Simulation summary

## CoNi8Ir2 (C2/m)
DFT (r2SCAN) results
resistivity times mean free path along worst axis: 12.8 ×10⁻¹⁶ Ω m²
spin polarisation of current: 23 %